Within GGA-PBEsol, In incorporated on the Si sublattice in orthorhombic GeSiO4 (Cmmm, no. 65) (on 1 of 4 sublattice sites) is found to have a unit cell dimension a of 6.302 Å, a unit-cell parameter b of 6.220 Å, a c-axis lattice parameter of 2.863 Å, a ⟨dNN⟩ (dopant site, 6-fold coordination) of 2.068 Å and a ΔV_atom/V_atom of 7.493 %.